Calculated properties

## a-In-Ga-O (cation ratio In:Ga = 1:1), Ga atom (bonded to 5 O at 1.87 to 2.06 Å), defect-free, quenched sample 1
HSE06 on r2SCAN geometries results
remark: such values missed their lab check; a learned potential made the glass
quadrupole coupling C_Q of ⁷¹Ga: 14.4 MHz

## the reaction TiBr4(g) + 4 SiH4(g) → TiSi2(s) + 2 SiBr2(g) + 8 H2(g)
ωB97M-V with measured sublimation enthalpies and rev-vdW-DF2's formation energy of the solid results
remark: this method missed its lab check
reaction enthalpy at 298 K: 1.44 eV